Calculated properties

When a free-standing (101) film of 6 cation layers cut from tetragonal (P42/nmc) HfO2 (indexed on a 3.6 × 3.6 × 5.2 Å cell, bare, doped with 2 Lu for Hf and 1 O vacancy per 45 Å² cell, dopants in the second cation layer) is calculated with r2SCAN+rVV10 (remark: not checked against measurements; the doped film is only metastable), the average ECN of Lu is 7.45, the avg. bond length (Lu) is 2.271 Å, the average Bader charge of Lu is 2.15 e, the minimum Lu–Lu separation is 3.60 Å, the min. V_O–Lu spacing is 4.05 Å and the change in bond vectors far from the dopant atoms (mean) is 0.02 Å.